{"compound": "wurtzite GaN", "space_group": "P63mc", "system": "interstitial Rh, charge +1, spin 1, about C3v symmetry, nucleus: Ga with 4 N at 1.92 to 1.94 Å, 4.12 Å from the atom with the most spin, mean of 3 alike", "method": "r²SCAN on HSE06 geometries", "remark": "the isotropic part lacks core polarization; in a test radical the isotropic part was over 25% off the all-electron value", "isotropic hf interaction constant a of ⁶⁹Ga [MHz]": 93.7, "⁶⁹Ga anisotropic hyperfine parameter b (A∥ = a + 2b) [MHz]": 5.51}